Computed values

(101)-oriented α-cristobalite SiO2 with 4.9 single surface silanol groups per square nanometer, etch step (*O)3SiCl + Cl2(g) → (*O)2SiCl2 + *OCl (Cl2 breaking the Si-O back bond), 1.63 nm² supercell | r²SCAN+rVV10 (remark: charges from the smooth valence density) | Bader charge of the reacting O atom at the transition state: -1.10 e | Bader charge of the reacting Si atom at the transition state: 3.06 e